Calculated properties

According to LAK on r2SCAN geometries, an O atom (bonded to 1 In, 1 Ga and 2 Zn at 1.94 to 2.22 Å) in amorphous InGaZnO4 of low density (5.24 g/cm³) (defect-free, quenched sample 1) (remark: such values missed their lab check; a learned potential made the glass; the sign means little, as η is near 1) has a ¹⁷O quadrupolar coupling constant C_Q of 2.52 MHz.